First-principles data

Compound  Symmetry  System  Functional  Remark  Phonon frequency at the scattering resonance [THz]
cubic diamond (C)  -  cobalt at an interstitial site (Co_i), charge -1  HSE06 (partly with r2SCAN force constants) + T-matrix  not checked against measurements; from a small supercell, whose images affect the defect strongly  5.9
AlSb  F-43m  oxygen at an interstitial site (O_i), charge -2  PBEsol (partly with r2SCAN force constants) + T-matrix  not checked against measurements; the defect's scattering is probably a little low; a weak resonance can come from the cell's size  2.8
zinc-blende BP  F-43m  interstitial As, charge -1  PBEsol (partly with r2SCAN force constants) + T-matrix  not checked against measurements; from a small supercell, whose images affect the defect strongly  3.8
zinc blende GaAs  -  chromium atom occupying a gallium lattice site (Cr_Ga), charge -1, 4 unpaired electrons  r2SCAN + T-matrix  not checked against measurements; the defect's scattering is probably a little low; a weak resonance can come from the cell's size; leaves out scattering by the defect's spin or reorientation; rough, as its electronic state depends on the k-points; sensitive to a small gap between the defect's levels  0.94
wurtzite InN  P63mc  F on N's site, charge +2  HSE06 (partly with r2SCAN force constants) + T-matrix  not checked against measurements; the defect's scattering is probably a little low; a weak resonance can come from the cell's size  2.1
ZnInGaO4  R3m  Au on Zn's site, ordered model, charge +1  PBEsol (partly with r2SCAN force constants) + T-matrix  not checked against measurements; the defect's scattering is probably a little low; a weak resonance can come from the cell's size; the real, disordered material conducts heat much less well  1.9
zinc blende AlP  -  carbon atom occupying a phosphorus lattice site (C_P), charge -1  PBEsol (partly with r2SCAN force constants) + T-matrix  not checked against measurements; the defect's scattering is probably a little low; a weak resonance can come from the cell's size  6.1
2H-AlN  -  gallium atom occupying an aluminum lattice site (Ga_Al), neutral  r2SCAN + T-matrix  not checked against measurements  5.5